First-principles data

Ag2ZnGeSe2Te2 [C2] was studied in SevenNet-0 (machine-learned potential), where its Hill shear modulus equals 8.02 GPa, its polycrystalline Young's modulus (Hill) equals 22.63 GPa, its Poisson's ratio νH in the Hill approximation equals 0.410, its longitudinal sound velocity vl (polycrystalline) equals 3.076 km/s, its transverse elastic wave velocity in the polycrystal equals 1.201 km/s and its ΘD (elastic) equals 132.5 K.
Within TM, Ge1 Mo6 Si1 [No. 200] is found to have a N(E) within ~0.2 eV of EF of 0.499 states/eV per atom.
Br4 I2 In1 Mg1 Tl1 [No. 5] was studied in TM, where its E_form equals -1.14 eV per atom.
hexagonal LiO [No. 194] (ε_[11-20] = -1.5%, uniaxial) was studied in r2SCAN, where its elastic strain energy equals 1.297 meV/atom and its longitudinal stress in uniaxial tension (+) or compression (−) equals -2.831 GPa.